Calculated properties

- near-interfacial interstitial C in a stack of nitrided SiO2 on the polar faces of 4H-SiC, 0.4 Å into the 4H-SiC from interface 1, the Si face, (0001), of 4H-SiC against nitrided SiO2, bonded to 4 Si at charge +2, bonded to 4 Si at charge -2: DFT-r2SCAN (remark: one site in one model; one charge is only metastable; the defect moves or rebonds away from this site; a charge may be bound only by the small cell; its depth differs with its charge; the same calculation in HSE06 missed its lab check) transition level above valence band of 4H-SiC (+2/+1) -0.62 eV